DFT results

- amorphous SiBCN with 8% H (modelled as Si28B24N54C8H10), one triplet O2 molecule: transition-state theory on r2SCAN on r2SCAN+rVV10 geometries (remark: not checked against measurements; the glass is a bond-switching model; the search can miss sites where the gas takes an electron or reacts; for the intact gas, which may also react with the glass; may be too low, as a cell with no path isn't counted; uncertain by an order of magnitude or more; a real film may be far more permeable; in some cells another electronic state may be lower, or the gas reacts beyond the saddle, or counted from a lower form of the glass, or the gas is partly an ion, which semilocal DFT favours, or some of the gas's spin passes to the glass) lg P at 200 °C (permeability P in mol/(m·s·Pa), dilute permeant, median over 4 cells) -29.9, lg P at 400 °C (permeability P in mol/(m·s·Pa), dilute permeant, median over 4 cells) -25.6
- Pmmn Cu3Al(100) under a thin melt-quenched TiN layer, layer of 43 atoms per nm², mean of 2 samples, 92 Å² surface cell, with the a axis shorter than b: DFT-r2SCAN (remark: not checked against measurements; a learned potential made the layer; so thin a layer can crystallize, which makes the result depend on the cell) share of surface-reflected electrons that conserve k∥ 0.40, fraction of electron reflection that is interband 0.68
- clean TiN(100) slab, N atom (bonded to 3 C, and to Ti of the surface) of intact adsorbed NEt3, at a coverage of 0.86/nm²: r2SCAN+rVV10 N–C bond length 1.48 angstrom, length of the N-Ti bond to the substrate 2.61 angstrom, height z (z = 0 at the top heavy atom of the adsorbate-free surface) 2.6 angstrom
- amorphous oxide of In and Ga in the atomic ratio 1:1, O atom (bonded to 2 In and 1 Ga at 1.84 to 2.18 Å) (the higher in coupling of 2 such), quenched, defect-free, sample ID 3: LAK on r2SCAN geometries (remark: such values missed their lab check; a learned potential made the glass; the sign means little, as η is near 1) ¹⁷O C_Q 4.33 MHz